Simulation summary

Calculations on the gas-phase dissociative electron attachment e⁻ + Ir(CO)(NH3) → Ir(NH3)⁻ (as loosely held pieces) + CO with CCSD(T)//ωB97X-D3(BJ) (remark: not checked against measurements) yield a thermochemical threshold energy at 0 K of 2.55 eV.

Calculations on a Zn atom (neighbours O at 1.90, 2.06, 2.09 and 2.10 Å; H at 1.72 Å; nearest metal Zn at 2.86 Å; 1.72 Å from the defect) at interstitial H (charge 0; as H on metal; nearest metals Zn at 1.7 Å, Zn at 2.0 Å, Zn at 2.0 Å, Zn at 2.7 Å and Zn at 3.1 Å) in amorphous oxide of In and Zn in the atomic ratio 1:3 with LAK on r2SCAN geometries (remark: a learned potential made the glass; the structure isn't a minimum in HSE06; the isotropic part lacks core polarization; this form is never the stable one in HSE06) yield an isotropic ⁶⁷Zn hyperfine coupling of 32.1 MHz, a principal ⁶⁷Zn hyperfine value (smallest in size) of 17.9 MHz, a principal ⁶⁷Zn hyperfine value (middle in size) of 29.3 MHz and a principal ⁶⁷Zn hyperfine value (largest in size) of 49.0 MHz.